| Crystal | Symmetry | System | Functional | Result |
|---|---|---|---|---|
| As3Rh4SbSe4 | R3, rhombohedral | - | HSE06 | mass density 8.263 g/cc; ⟨dNN⟩ 2.461 angstrom; lattice parameter a 8.528 angstrom; c 10.28 angstrom; average distance between Sb and its 4 nearest neighbours 2.543 angstrom; average distance between As and its 4 nearest neighbours 2.463 angstrom |
| Ge2Sn5C | Amm2 | - | r2SCAN | mass density 5.710 g/cc; ⟨dNN⟩ 2.379 angstrom; lattice parameter a 4.191 angstrom; b-axis lattice constant 7.335 angstrom; c 14.21 angstrom; average distance between Sn and its 2 nearest neighbours 2.645 angstrom |
| FeRuScZr | F-43m, cubic | under biaxial strain of -1.5% in the (001) plane | r2SCAN | mass density 7.735 g/cc; ⟨dNN⟩ 2.734 angstrom; shortest bond length from Sc to its first coordination sphere 2.734 angstrom; longest center-to-vertex distance in the Sc coordination polyhedron 2.734 angstrom; strain component in the direction normal to (001) 0.893 % |
| Ti3NbMoAl | I4/mmm | - | r2SCAN | mass density 6.025 g/cc; ⟨dNN⟩ 2.746 angstrom; lattice parameter a 4.623 angstrom; c 18.54 angstrom; mean Nb-site bond distance (CN = 14) 2.957 angstrom |
| B3P2N | P3m1 | - | r2SCAN | mass density 3.074 g/cc; ⟨dNN⟩ 1.767 angstrom; lattice parameter a 3.030 angstrom; c 14.73 angstrom; mean N-site bond distance (CN = 4) 1.753 angstrom |
| NaScS2 | P-3m1 | - | r2SCAN | mass density 2.695 g/cc; ⟨dNN⟩ 2.671 angstrom; lattice parameter a 3.730 angstrom; c 6.753 angstrom; mean Sc-site bond distance (CN = 6) 2.600 angstrom |
| Li2BaSnTe2Se2 | Fmm2 | - | PBEsol | mass density 4.894 g/cc; ⟨dNN⟩ 2.740 angstrom; lattice parameter a 10.11 angstrom; b-axis lattice constant 10.73 angstrom; c 8.548 angstrom; mean Ba-site bond distance (CN = 8) 3.455 angstrom |
| NbRu3Si2 | P4/mmm, tetragonal | - | r2SCAN | mass density 9.313 g/cc; ⟨dNN⟩ 2.537 angstrom; lattice parameter a 2.915 angstrom; c 9.491 angstrom; mean Nb-site bond distance (CN = 14) 2.891 angstrom |